{"formula": "MoV4Ta", "sg": "F-43m", "xc": "DFT-PBE", "electronic density of states near the Fermi level (within about 0.4 eV) [states/eV per atom]": 0.682}
{"formula": "ordered W0.5Mo0.5Al3", "sg": "P-1", "xc": "DFT-PBEsol", "electronic density of states near the Fermi level (within about 0.4 eV) [states/eV per atom]": 0.523, "near-EF spin polarization [%]": 6.40, "max. atomic spin moment ms [μ_B]": 0.396}